First-principles data

Crystal	Symmetry	Theory	Result
PbAsO3	Fm-3m	SevenNet-l3i5 (machine-learned potential)	formation energy -1.00 eV per atom
ordered In₀.₇₅Ga₀.₂₅Se₀.₇₅S₀.₂₅	P3m1	PBE+D3(BJ)	elastic constant C13 12.44 GPa; elastic constant C33 36.27 GPa; elastic constant C44 11.04 GPa; ν (Hill average) 0.255